Calculated properties

A-type lanthanum(III) oxide, Y-Al pair (Y_La–Al_La), net charge 0 e
functional: DFT (r2SCAN)
remark: such values missed their lab check, which had only other elements
initial-state La 3d binding-energy shift from the perfect crystal (one atom 3.2 Å from the defect's centre): 0.12 eV
initial-state La 3d binding-energy shift from the perfect crystal (one atom 3.3 Å from the defect's centre): 0.05 eV
initial-state La 3d binding-energy shift from the perfect crystal (one atom 4.4 Å from the defect's centre): 0.20 eV
initial-state La 3d binding-energy shift from the perfect crystal (one atom 4.5 Å from the defect's centre): 0.16 eV
initial-state La 3d binding-energy shift from the perfect crystal (one atom 5.0 Å from the defect's centre): -0.19 eV
initial-state La 3d binding-energy shift from the perfect crystal (one atom 5.3 Å from the defect's centre): 0.18 eV